DFT results

When Cs₃SbO₃ [P2₁3, #198] is calculated with r²SCAN+rVV10 and r²SCAN (remark: signs depend on the cell's orientation), the piezoelectric strain tensor component d14 is 3.7 pC/N.
We ran r²SCAN with spin–orbit coupling on Sr4SbPO [I4mm] and found that its intrinsic Seebeck coefficient along the a axis at 900 K is -275 μV/K and its undoped thermopower at 900 K with ∇T along c is -777 μV/K.
When BaCr₂P₄O₁₄ [P1̄, #2] (T/K = 600) is calculated with r²SCAN+U, the frequency below which phonons contribute 50% of κL in 100 nm grains is 97 cm-1 and the frequency below which phonons contribute 90% of κL in 100 nm grains is 369 cm-1.
We ran r²SCAN+rVV10 on Bi₂WO₁₀Te₂ [C2/c, #15] and found that its mean on-site force constant Φii of Bi is 168 N/m, its mean on-site force constant Φii of W is 765 N/m, its mean on-site force constant Φii of Te is 444 N/m and its mean on-site force constant Φii of O is 208 N/m.